At the a fit to the RPA's screening (on r2SCAN's bands) level, Zn₂HfTiN₄ (Pmn2₁, #31) shows a screening parameter μ of 1.40 Å⁻¹.

At the a fit to the RPA's screening (on r2SCAN's bands) level, WMoSe2S2 (P-6m2) shows a screening parameter μ of 1.37 Å⁻¹.

According to a fit to the RPA's screening (on r2SCAN's bands), Ge(SeO₃)₂ (P3̄, #147) has a screening parameter μ of 1.38 Å⁻¹.

At the a fit to the RPA's screening (on r2SCAN's bands) level, K₂BeSe₂ (Ibam, #72) shows a screening parameter μ of 1.19 Å⁻¹.

According to a fit to the RPA's screening (on r2SCAN's bands), CaPtO3 (Cmcm) has a screening parameter μ of 1.46 Å⁻¹.

According to a fit to the RPA's screening (on r2SCAN's bands), NaBi3S5 (C2/c) has a screening parameter μ of 1.17 Å⁻¹.

According to a fit to the RPA's screening (on r2SCAN's bands), KCuAl₂Te₄ (I4̄, #82) has a screening parameter μ of 1.13 Å⁻¹.

According to a fit to the RPA's screening (on r2SCAN's bands), PbHfO₃ (R3c, #161) has a screening parameter μ of 1.39 Å⁻¹.

According to a fit to the RPA's screening (on r2SCAN's bands), K₃NaTa₄O₁₂ (Im3̄m, #229) has a screening parameter μ of 1.37 Å⁻¹.

At the a fit to the RPA's screening (on r2SCAN's bands) level, wurtzite BeTe (P6₃mc, #186) shows a screening parameter μ of 1.21 Å⁻¹.

According to a fit to the RPA's screening (on r2SCAN's bands), Mg₅Al₆O₁₄ (P1̄, #2) has a screening parameter μ of 1.46 Å⁻¹.

According to a fit to the RPA's screening (on r2SCAN's bands), NaBC5 (P-6m2) has a screening parameter μ of 1.17 Å⁻¹.

According to a fit to the RPA's screening (on r2SCAN's bands), ZnSn₄Te₅ (P3m1, #156) has a screening parameter μ of 1.15 Å⁻¹.

According to a fit to the RPA's screening (on r2SCAN's bands), RbSc₂F₇ (Cmmm, #65) has a screening parameter μ of 1.43 Å⁻¹.

At the a fit to the RPA's screening (on r2SCAN's bands) level, BiAsO₃ (P1̄, #2) shows a screening parameter μ of 1.30 Å⁻¹.

According to a fit to the RPA's screening (on r2SCAN's bands), C2H4B7N7 (Pm) has a screening parameter μ of 1.37 Å⁻¹.

According to a fit to the RPA's screening (on r2SCAN's bands), RbZnBrCl₂ (Pnma, #62) has a screening parameter μ of 1.24 Å⁻¹.

According to a fit to the RPA's screening (on r2SCAN's bands), AlRhO₃ (R3m, #160) has a screening parameter μ of 1.47 Å⁻¹.

According to a fit to the RPA's screening (on r2SCAN's bands), CaSnO3 (Pnma) has a screening parameter μ of 1.44 Å⁻¹.

According to a fit to the RPA's screening (on r2SCAN's bands), ScAl2N3 (Cmc21) has a screening parameter μ of 1.39 Å⁻¹.

According to a fit to the RPA's screening (on r2SCAN's bands), RhBO₃ (R3̄c, #167) has a screening parameter μ of 1.49 Å⁻¹.

According to a fit to the RPA's screening (on r2SCAN's bands), Be7SiN6 (P42/nnm) has a screening parameter μ of 1.48 Å⁻¹.

At the a fit to the RPA's screening (on r2SCAN's bands) level, MgSiN₂ (P4₁2₁2, #92) shows a screening parameter μ of 1.39 Å⁻¹.

According to a fit to the RPA's screening (on r2SCAN's bands), CuBe2BS4 (I-42m) has a screening parameter μ of 1.36 Å⁻¹.

At the a fit to the RPA's screening (on r2SCAN's bands) level, ZnBe2O3 (Imm2) shows a screening parameter μ of 1.50 Å⁻¹.

According to a fit to the RPA's screening (on r2SCAN's bands), Fr2GeO3 (C2/m) has a screening parameter μ of 1.29 Å⁻¹.

According to a fit to the RPA's screening (on r2SCAN's bands), BaLu2O4 (Pnma) has a screening parameter μ of 1.44 Å⁻¹.

At the a fit to the RPA's screening (on r2SCAN's bands) level, Be₂TeSe (Pna2₁, #33) shows a screening parameter μ of 1.24 Å⁻¹.

At the a fit to the RPA's screening (on r2SCAN's bands) level, NbON (Pca21) shows a screening parameter μ of 1.51 Å⁻¹.

According to a fit to the RPA's screening (on r2SCAN's bands), CuBO2 (I-4m2) has a screening parameter μ of 1.45 Å⁻¹.

According to a fit to the RPA's screening (on r2SCAN's bands), BeSi₃As₂ (I4̄m2, #119) has a screening parameter μ of 1.23 Å⁻¹.

At the a fit to the RPA's screening (on r2SCAN's bands) level, MgBe₄TeSe₄ (I4̄, #82) shows a screening parameter μ of 1.23 Å⁻¹.